Calculated properties

compound; space group; functional; ε_2 at 3 eV excluding the intraband (Drude) term; ε_2 at 5 eV excluding the intraband (Drude) term
calcium nickel rhodium antimonide Ca2Ni3RhSb4; P-4m2; r2SCAN; 8.7; 7.3